crystal, symmetry, system, theory, remark, "p-type PF_max (averaged over directions, model fitted to full electron-phonon matrix elements) [μW/(cm K²)]"
wurtzite AlP, P63mc, carriers: holes, "a model fitted to full electron-phonon transport (PBEsol, on bands fitted to HSE06's, with spin-orbit coupling)", -, 14
monoclinic As4S3, No. 11, carriers: holes, "a model fitted to full electron-phonon transport (PBEsol, on bands fitted to HSE06's, with spin-orbit coupling)", -, 3.9
hexagonal WMoSe4, No. 187, carriers: holes, "a model fitted to full electron-phonon transport (PBEsol, on bands fitted to HSE06's)", -, 28
orthorhombic Be2AsN3, No. 44, carriers: holes, "a model fitted to full electron-phonon transport (PBEsol, on bands fitted to HSE06's)", not converged, 50
tetragonal SiAs4S4, No. 82, carriers: holes, "a model fitted to full electron-phonon transport (PBEsol, on bands fitted to HSE06's, with spin-orbit coupling)", -, 7.2
hexagonal WSe2, No. 194, -, "a model fitted to full electron-phonon transport (PBEsol, on bands fitted to HSE06's, with spin-orbit coupling)", -, 40
β-V2O5, P21/m, -, "a model fitted to full electron-phonon transport (PBEsol, on bands fitted to HSE06's)", -, 3.9
zincblende BeTe, -, -, "a model fitted to full electron-phonon transport (PBEsol, on bands fitted to HSE06's, with spin-orbit coupling)", -, 27
orthorhombic Ca4SbBr5, No. 65, carriers: holes, "a model fitted to full electron-phonon transport (PBEsol, on bands fitted to HSE06's, with spin-orbit coupling)", -, 2.6